Simulation summary

r2SCAN meta-GGA run on Cu2Cd5 in P63/mmc, +1.5% uniaxial strain along [0001] finished: density of states within about 0.4 eV of the Fermi energy = 0.247 states/eV per atom
SevenNet-0 (machine-learned potential) run on FeGeHf in P-62m, #189 finished: E_f = -0.60 eV/atom
DFT (PBEsol) run on Al2AsO8P in I-4, #82 finished: calculated Eg^dir = 4.684 eV
optB88-vdW run on GaInN2 in R-3m, #166, at 16 gigapascals finished: lowest zone-centre optic mode frequency (negative when imaginary) = 148.5 cm^-1
DFT (PBE) run on NbSi4TaV2 in Pmm2, #25 finished: density of states within about 0.2 eV of the Fermi energy = 0.414 states/eV per atom
PET-MAD-S 1.6 (machine-learned potential) run on TiW4Ru5 in P4/mmm, +2.4% biaxial strain in the (001) plane finished: strain energy = 22.90 meV/atom, average in-plane stress (tensile positive) = 9.863 GPa
DFT (PBE) run on C3NbTa2 in P-3m1, #164 finished: E_f = -0.64 eV/atom
DFT (PBE) run on Y6Co2Sn in Immm finished: unit cell dimension a = 9.448 Å, b lattice parameter = 9.695 Å, unit-cell parameter c = 9.950 Å
DFT (PBEsol) run on CuO2Rb3 in P2_1/c, #14, sheared by +2.25% between the [100] and [010] axes finished: average nearest-neighbor distance ⟨dNN⟩ = 2.291 Å, distance from copper to the closest atom in its first coordination shell = 1.794 Å, maximum distance from Cu to its first-shell neighbors = 1.798 Å
Stillinger-Weber (force field) run on Cd7S3Se2Te2 in Imm2, #44, biaxially strained by +0.5% in the (010) plane finished: strain energy = 0.446 meV/atom, average in-plane stress (tensile positive) = 0.506 GPa
r²SCAN+D3(BJ) run on F2LuSe2Y in R-3m, #166, biaxially strained by +1.6% in the (0001) plane finished: average volume per atom = 20.8 Å^3/atom
DFT (PBE) run on HfNi6V in P-6m2, #187 finished: calculated bandgap = 0.00 eV